Calculated properties

diamond cubic silicon, Mo in an interstitial position, most stable configuration of each charge state by r²SCAN → trace of the relaxation volume tensor for q = +1, EF at the VBM 5.0 Å^3, Ω_rel for q = +1 with EF at the conduction-band minimum 2.2 Å^3, biaxial strain coefficient of the formation energy ((001) plane, tensile strain positive) in charge state +1, Fermi energy at the valence-band maximum -38 meV/%, strain derivative of the defect formation energy for uniaxial stress along [110] (tensile strain positive), charge state +1, EF at the VBM, minimum over defect orientations -19 meV/%, upper limit over orientations of the formation energy vs. tensile strain slope, uniaxial stress along [110], charge +1, Fermi energy at the valence band edge -17 meV/%
nickel monoaluminide (Pm-3m), P in an interstitial position, another low-energy site, P with 4 Ni and 2 Al neighbors, 1.41 Å from the nearest ideal Ni lattice position by r²SCAN (remark: rough, from a coarse k-mesh) → V_rel 23.0 Å^3
hafnon (hafnium silicate), F–H complex (F_{O}–H_{i}), most stable configuration of each charge state by HSE (remark: not checked against measurements) → Ω_rel at q = 0 2.5 Å^3, slope of the defect formation energy versus biaxial strain in the (001) plane (tensile positive) for charge state 0 -5 meV/%, minimum ∂E_form/∂ε over orientations, uniaxial tension along [100] with lateral relaxation, charge state 0 -11 meV/%, strain sensitivity of the defect formation energy under [100] uniaxial tensile stress, signed maximum over orientations (q = 0) 7 meV/%
zinc-blende aluminum arsenide, Al vacancy, most stable configuration of each charge state by r²SCAN (remark: the spin is unsure; not checked against measurements) → Ω_rel at q = 0 -5.0 Å^3, slope of the defect formation energy versus biaxial strain in the (001) plane (tensile positive) for charge state 0 25 meV/%, formation energy change per unit tensile strain under [110] uniaxial stress, defect charge 0 12 meV/%
4H-silicon carbide, Cu-for-Si substitution, most stable configuration of each charge state by HSE (remark: not checked against measurements) → trace of the relaxation volume tensor for q = -1, EF at the VBM 3.8 Å^3, Ω_rel for q = -1 with EF at the conduction-band minimum 3.5 Å^3, biaxial strain coefficient of the formation energy ((001) plane, tensile strain positive) in charge state -1, Fermi energy at the valence-band maximum 1 meV/%, ∂E_form/∂ε for [100] uniaxial loading with free lateral relaxation, tensile strain positive, charge -1, Fermi energy at the VBM 0 meV/%
hafnium disilicide (Cmcm), off-center Hf on the Si site, Wyckoff 4c site of Si, shortest interatomic distance 2.39 Å (to Si) by r²SCAN → point-defect relaxation volume from a 216-site supercell calculation 13.1 Å^3, d_min(defect–Si) 2.72 Å, displacement of the Hf defect atom from its site center 0.82 Å, net atomic charge of the Hf defect atom from Bader analysis 0.89 e
theta-alumina, vacancy–H complex (V_{Al}–H_{i}), most stable configuration of each charge state by HSE (remark: not checked against measurements) → Ω_rel at q = 0 -0.5 Å^3
Al3Sc (Pm-3m), O migration by the interstitial mechanism, at the highest saddle for diffusion in three dimensions, O next to 3 Al and 2 Sc by r²SCAN (remark: rough, from a coarse k-mesh) → V_rel 8.0 Å^3
diamond-cubic germanium, Ta in an interstitial position, at the energy minimum of the migration path by r²SCAN (remark: this method missed its lab check) → trace of the relaxation volume tensor for q = +1, EF at the VBM 16.2 Å^3, Ω_rel for q = +1 with EF at the conduction-band minimum 23.6 Å^3
titanium monosilicide (Pnma), V_Si–H complex, H coordinated by 3 Ti by r²SCAN (remark: rough, from a coarse k-mesh) → V_rel -3.4 Å^3
rhodium silicide (Pnma), B in an interstitial position, another low-energy site, B with 3 Rh and 4 Si neighbors, 1.66 Å from the nearest ideal Rh lattice position by r²SCAN (remark: rough, from a coarse k-mesh) → V_rel 8.7 Å^3
Cu (Fm-3m), S trapped at a vacancy, S next to 12 Cu by r²SCAN (remark: rough, from a coarse k-mesh) → V_rel 4.2 Å^3
MnP-type NiSi (Pnma), Pt on Ni's site by GGA-PBEsol (remark: not checked against measurements) → V_rel 7.0 Å^3, rate of change of formation energy with (001) in-plane biaxial tensile strain -78 meV/%, formation energy change per unit tensile strain under [100] uniaxial stress -29 meV/%
MgO (Fm-3m), F on O's site next to Na on Mg's site, in its lowest form at each charge by HSE (remark: not checked against measurements) → Ω_rel at q = 0 5.6 Å^3, minimum dE_f/dε over defect orientations for biaxial tensile strain in the (001) plane, charge state 0 -106 meV/%, biaxial strain coefficient of the defect formation energy ((001) plane, tensile positive), highest value over all orientations, charge state 0 -67 meV/%, minimum ∂E_form/∂ε over orientations, uniaxial tension along [110] with lateral relaxation, charge state 0 -51 meV/%, strain sensitivity of the defect formation energy under [110] uniaxial tensile stress, signed maximum over orientations (q = 0) -32 meV/%
monoclinic ZrO2 (P21/c), interstitial Na, in the lowest form on its migration path by HSE (remark: a rival form or path lies close; not checked against measurements) → trace of the relaxation volume tensor for q = +1, EF at the VBM 7.9 Å^3, Ω_rel for q = +1 with EF at the conduction-band minimum 7.3 Å^3
body-centered cubic molybdenum, Ge–vacancy complex (Ge_{Mo}–V_{Mo}), at the energy minimum of the migration path by RPBE (remark: the same calculation in PBEsol missed its lab check) → V_rel -6.9 Å^3